Simulation summary

* Ti2S3 (P-31c, trigonal), neutral sulfur vacancy defect, supercell size: 40 atoms: PBEsol average outward displacement of the defect's nearest neighbors 0.217 angstrom, largest displacement magnitude among host-lattice atoms 0.271 angstrom
* CaMg2Rh (Cmcm, orthorhombic), neutral calcium vacancy defect, supercell size: 32 atoms: r2SCAN average outward displacement of the defect's nearest neighbors -0.026 angstrom, largest displacement magnitude among host-lattice atoms 0.303 angstrom
* SrAg2Si2 (I4/mmm, tetragonal), neutral silicon vacancy defect, supercell size: 25 atoms: r2SCAN average outward displacement of the defect's nearest neighbors 0.127 angstrom, largest displacement magnitude among host-lattice atoms 0.148 angstrom
* V2W3N5 (P-6m2, hexagonal), neutral vanadium-on-tungsten antisite defect (site 2 of 2), supercell size: 40 atoms: r2SCAN average outward displacement of the defect's nearest neighbors -0.038 angstrom, largest displacement magnitude among host-lattice atoms 0.061 angstrom